Computed values

1. the reaction HCOOH* → HCO* + OH* on Mo(321) precovered with 7.2 Cl per nm², 1.11 nm² cell: optB88-vdW//rev-vdW-DF2 (remark: the same calculation in rev-vdW-DF2 missed its lab check on clean surfaces' barriers; any barrier to entering the layer is left out) TS energy vs. gas-phase reactant -0.59 eV
2. the reaction HCN* → CH* + N* on Si-terminated NbSi2(10-12) precovered with 3.9 Cl per nm², 1.53 nm² cell: RPBE//rev-vdW-DF2 (remark: the barrier may be far too high, as the path may not begin at the reactant's lowest pose; any barrier to entering the layer is left out) TS energy vs. gas-phase reactant -0.37 eV
3. the reaction CH3CH(CH3)OH* → CH3CH(CH3)O* + H* on Ru(0001) precovered with 1.9 (MeCp) per nm², 1.59 nm² cell: r2SCAN+rVV10//rev-vdW-DF2 (remark: the same calculation in rev-vdW-DF2 missed its lab check on clean surfaces' barriers; any barrier to entering the layer is left out) TS energy vs. gas-phase reactant -0.32 eV
4. reaction IrCl(CO)$_{3}$* → IrCl(CO)$_{2}$* + CO* on Al/Ir-terminated IrAl(110) precovered with 3.9 C$_{2}$H$_{5}$ per nm², A = 1.02 nm²: optB88-vdW//rev-vdW-DF2 (remark: the same calculation in rev-vdW-DF2 missed its lab check on clean surfaces' barriers; any barrier to entering the layer is left out) TS energy vs. gas-phase reactant -2.41 eV
5. SiCl$_{4}$(ads) → SiCl$_{3}$(ads) + Cl(ads) on NiSi$_{2}$(111) (Si termination, Si precoverage 15.6 nm⁻²), A = 1.15 nm²: RPBE//rev-vdW-DF2 TS energy vs. gas-phase reactant 1.27 eV, ΔE$_{a}$,app (covered − clean), with gas-phase reference states 0.00 eV
6. Al(CH$_{3}$)$_{2}$Cl(ad) → Al(CH$_{3}$)$_{2}$(ad) + Cl(ad) on Al/Ni-terminated NiAl(110) precovered with 22.4 × 10¹⁴ Ni atoms/cm², A = 0.94 nm²: optB88-vdW//rev-vdW-DF2 (remark: the same calculation in rev-vdW-DF2 missed its lab check on clean surfaces' barriers; the surface itself rearranges; the layer rearranges into a higher form than its reference, and a lower one may exist) TS energy vs. gas-phase reactant -1.98 eV, ΔE$_{a}$,app (covered − clean), with gas-phase reference states -1.03 eV
7. reaction Ti(N(CH3)2)3(Cp)* → Ti(N(CH3)2)2(Cp)* + N(CH3)2* on Si-terminated C54-TiSi2(111) precovered with 8.8 Cl per nm², A = 1.82 nm²: RPBE//rev-vdW-DF2 (remark: the surface itself rearranges; counts from the reactant's rearranged layer; the top may be too high, as its layer is in a higher form than the reactant's; may include a further rebuilding of the surface; any barrier to entering the layer is left out) TS energy vs. gas-phase reactant 2.87 eV
8. the reaction Ru(chd)(CO)3* → Ru(cyclo[CH2CHCHCHCHCH])(CO)3* + H* on Al-terminated RuAl(100) precovered with 1.9 CH3CH(CH2)CH3 per nm², 1.61 nm² cell, chd: 1,3-cyclohexadiene: r2SCAN+rVV10//rev-vdW-DF2 (remark: the same calculation in rev-vdW-DF2 missed its lab check on clean surfaces' barriers; any barrier to entering the layer is left out) TS energy vs. gas-phase reactant -0.28 eV
9. the reaction SiHCl3* → SiHCl2* + Cl* on Ni/Si-terminated NiSi(111) precovered with 8.6 CO per nm², 1.16 nm² cell: rev-vdW-DF2 (remark: this method missed its lab check on clean surfaces' barriers; the barrier may be too high, as the path starts above the reactants' lowest state; the surface itself rearranges; the layer rearranges into a higher form than its reference, and a lower one may exist; further bonds break past the saddle) TS energy vs. gas-phase reactant 2.03 eV, ΔE$_{a}$,app (covered − clean), with gas-phase reference states 1.76 eV
10. O-transfer step from adsorbed CO$_{2}$ to the Rh(100) surface, CO$_{2}$* → CO* + O*: RPBE//rev-vdW-DF2 TS energy vs. gas-phase reactant 0.67 eV
11. dissociation of adsorbed Si$_{2}$H$_{6}$ into SiH$_{3}$SiH$_{2}$* and H* on Si-terminated Mo$_{3}$Si(110) bearing 3.7 N(CH$_{3}$)$_{2}$ per nm², A = 1.35 nm²: optB88-vdW//rev-vdW-DF2 (remark: the same calculation in rev-vdW-DF2 missed its lab check on clean surfaces' barriers; the saddle has no imaginary mode on a rigid slab; the layer rearranges into a higher form than its reference, and a lower one may exist; the search may have missed a lower arrangement of the layer) TS energy vs. gas-phase reactant -1.12 eV, ΔE$_{a}$,app (covered − clean), with gas-phase reference states 0.13 eV
12. surface reaction WOF$_{4}$_ad → WOF$_{3}$_ad + F_ad on Si-terminated WSi$_{2}$(112) (tetragonal phase) in the presence of 18.5 coadsorbed W per nm², A = 1.24 nm²: optB88-vdW//rev-vdW-DF2 (remark: the same calculation in rev-vdW-DF2 missed its lab check on clean surfaces' barriers; the layer is metastable; only an estimate, as no saddle converged) TS energy vs. gas-phase reactant -5.47 eV
13. H elimination from adsorbed Ir(hfac)(CO)$_{2}$, Ir(hfac)(CO)$_{2}$* → Ir(CF$_{3}$C(O)CC(CF$_{3}$)O)(CO)$_{2}$* + H*, on Ir(111) at a CH$_{3}$ precoverage of 6.2 nm⁻², 1.61 nm² cell, hfac: hexafluoroacetylacetonate: RPBE//rev-vdW-DF2 (remark: the barrier may be too high, as the path starts above the reactants' lowest state) TS energy vs. gas-phase reactant 4.93 eV, ΔE$_{a}$,app (covered − clean), with gas-phase reference states 4.00 eV
14. the reaction Cu(hfac)2* → Cu(CF3C(O)CC(CF3)O)(hfac)* + H* on Al/Cu-terminated θ-CuAl2(101), hfac: hexafluoroacetylacetonate: RPBE//rev-vdW-DF2 (remark: the surface itself rearranges; the barrier may be far too high, as the path may not begin at the reactant's lowest pose; it probably has a faster way to split) TS energy vs. gas-phase reactant 0.03 eV
15. surface reaction MoOCl$_{4}$_ad → MoCl$_{4}$_ad + O_ad on Si-terminated MoSi$_{2}$(112) (tetragonal phase) in the presence of 5.6 coadsorbed I per nm², A = 1.24 nm²: RPBE//rev-vdW-DF2 (remark: the barrier may be too high, as the path starts above the reactants' lowest state; the surface itself rearranges; the layer rearranges into a higher form than its reference, and a lower one may exist; the search may have missed a lower arrangement of the layer; any barrier to entering the layer is left out) TS energy vs. gas-phase reactant 3.07 eV
16. the reaction CH3CHCH2* → CH2CHCH2* + H* on Si-terminated PtSi(011) (axes b < a < c) precovered with 15.8 Si per nm², 1.58 nm² cell: r2SCAN+rVV10//rev-vdW-DF2 (remark: the same calculation in rev-vdW-DF2 missed its lab check on clean surfaces' barriers; the barrier may be too high, as the path starts above the reactants' lowest state; the surface itself rearranges; the search may have missed a lower arrangement of the layer) TS energy vs. gas-phase reactant 0.09 eV
17. cleavage of C$_{2}$H$_{2}$* to 2 CH* on Al/Co-terminated CoAl(110) at 4.4 CO nm⁻² precoverage, A = 0.91 nm²: RPBE//rev-vdW-DF2 (remark: any barrier to entering the layer is left out) TS energy vs. gas-phase reactant -0.28 eV
18. Si$_{3}$H$_{8}$* → SiH$_{3}$SiH$_{2}$SiH$_{2}$* + H* on Ru/Si-terminated RuSi(110) (CsCl-type) with 7.2 Cl per nm² already adsorbed, A = 0.97 nm²: rev-vdW-DF2 (remark: this method missed its lab check on clean surfaces' barriers; the barrier may be too high, as the path starts above the reactants' lowest state; the saddle has no imaginary mode on a rigid slab; the surface itself rearranges; the layer rearranges into a higher form than its reference, and a lower one may exist; any barrier to entering the layer is left out; the saddle is mainly another motion than the bond's breaking) TS energy vs. gas-phase reactant -1.13 eV
19. reaction SiH3N(CH3)2* → N(CH3)2* + SiH3* on Ni-terminated δ-Ni2Si(100) (axes b < a < c) precovered with 5.7 CO per nm², A = 1.05 nm²: r2SCAN+rVV10//rev-vdW-DF2 (remark: the same calculation in rev-vdW-DF2 missed its lab check on clean surfaces' barriers; the layer rearranges into a higher form than its reference, and a lower one may exist; only an estimate, as no saddle converged) TS energy vs. gas-phase reactant -1.06 eV, ΔE$_{a}$,app (covered − clean), with gas-phase reference states 0.56 eV
20. the reaction AlCl3* → AlCl2* + Cl* on Al/Sc-terminated Al3Sc(111) precovered with 2.5 Me-amd per nm², 2.03 nm² cell, Me-amd: N,N'-dimethylacetamidinate: r2SCAN+rVV10//rev-vdW-DF2 (remark: the same calculation in rev-vdW-DF2 missed its lab check on clean surfaces' barriers; the saddle has no imaginary mode on a rigid slab; the layer rearranges into a higher form than its reference, and a lower one may exist) TS energy vs. gas-phase reactant -1.37 eV
21. Al(CH$_{3}$)$_{2}$Cl* → Al(CH$_{3}$)Cl* + CH$_{3}$* on F-precovered, Al-terminated Al$_{3}$Ta(110) (15.1 F/nm²), A = 1.4 nm²: RPBE//rev-vdW-DF2 (remark: the layer has a lower arrangement that the search missed; the saddle has no imaginary mode on a rigid slab; the surface itself rearranges; counts from the reactant's rearranged layer; the search may have missed a lower arrangement of the layer; may include a further rebuilding of the surface; any barrier to entering the layer is left out) TS energy vs. gas-phase reactant 1.32 eV
22. the reaction TaF5* → TaF4* + F* on Si-terminated TaSi2(10-12) precovered with 7.9 Cl per nm², 1.53 nm² cell: r2SCAN+rVV10//rev-vdW-DF2 (remark: the same calculation in rev-vdW-DF2 missed its lab check on clean surfaces' barriers; the surface itself rearranges; counts from the reactant's rearranged layer; the top may be too high, as its layer is in a higher form than the reactant's; may include a further rebuilding of the surface) TS energy vs. gas-phase reactant 1.21 eV
23. reaction ScCp3* → ScCp2* + (Cp)* on Sc/Si-terminated ScSi(010) (axes c < a < b): rev-vdW-DF2 (remark: this method missed its lab check; only an estimate, as no saddle converged) TS energy vs. gas-phase reactant -1.92 eV
24. the reaction CoH(PF3)4* → CoH(PF3)3* + PF3* on Co/Si-terminated CoSi(100) precovered with 2.6 N(CH3)2 per nm², 1.56 nm² cell: r2SCAN+rVV10//rev-vdW-DF2 (remark: the same calculation in rev-vdW-DF2 missed its lab check on clean surfaces' barriers; the energy of spin polarization is rev-vdW-DF2's; only an estimate, as no saddle converged; the slab's lower magnetic state isn't used) TS energy vs. gas-phase reactant 0.30 eV
25. the reaction Co(EtCp)2* → Co(cyclo[C(CHCH3)CHCHCHCH])(EtCp)* + H* on Si-terminated CoSi2(111) precovered with 4.7 I per nm², 1.49 nm² cell: rev-vdW-DF2 (remark: this method missed its lab check on clean surfaces' barriers) TS energy vs. gas-phase reactant -0.44 eV, ΔE$_{a}$,app (covered − clean), with gas-phase reference states 0.11 eV